DFT results

The band of the Si-O stretch of OH bonded to Si (mixed with the antisymmetric Si-O stretch of OH bonded to Si; bend of OH bonded to Si; the higher in wavenumber of 2 such; one mode per cell) on amorphous SiO2 slab bearing 4.1 OH per square nanometer of surface (slab model with a cell area of 1.5 nm²) was studied in DFT-PBEsol (remark: not checked against measurements; one small patch, and a learned potential made the glass; rough, from few k-points), where its infrared intensity (per cell, summed over both in-plane directions) equals 11 km/mol.

Within rev-vdW-DF2, the band of the symmetric Ge-H stretch of GeH3 bonded to Ge (one mode per cell) at the reacting site after the step GeH4(g) → GeH3* + H* (at two bonded surface atoms (bare Ge and bare Ge)) on otherwise H-covered Si(110) (1.3 nm² cell) (remark: not checked against measurements; the product may have lower forms) is found to have an infrared intensity (per cell, field normal to the surface) of 44 km/mol.

The band of the symmetric N-H stretch of weakly hydrogen-bonded NH2 bonded to Si (one mode per cell) at the reacting site before the step N-H* + SiCl4 → N-SiCl3* + HCl on (0001) surface of β-Si3N4 bearing 6.0 NH2 and 6.0 NH per square nanometer (slab model with a cell area of 1.5 nm²) was studied in r2SCAN+rVV10 (remark: not checked against measurements), where its infrared intensity (per cell, field normal to the surface) equals 0.0 km/mol.